Task: estimate the HSE06 on r2SCAN+rVV10 geometries result for a slab model of the orthorhombic Pca21 HfO₂ (011) surface (free-standing, 8 cation layers) (polar axis [001], adsorbates: Cl⁻ (positive face) and H⁺ (negative face), 1 each per 37 Å²) (remark: not checked against measurements; the bare film is only metastable).
Answer: energy change from the bare film (per pair of charges put on the faces, taking up HCl, negative if favorable) -3.158 eV